a-SiO<sub>2</sub> (4.1 OH/nm²), reaction [C2H3O2]* + Ru(PhEt)(Et-chd) → [C2H3O2]Ru(PhEt)* + Et-chd (Ru(PhEt)(Et-chd) = (1-ethyl-1,4-cyclohexadiene)(ethylbenzene)ruthenium) at a full inhibitor layer of acetic acid (bound by AcOH + OH* → C2H3O2* + H2O; 3.4 per nm²), 1.45 nm² cell; r2SCAN+rVV10 (remark: not checked against measurements; from a constrained structure, not a true saddle; one patch of a glass that a learned potential made; the products lie above the transition state; the slab has a lower form); transition-state level, with the zero of energy at the separated reactants 1.48 eV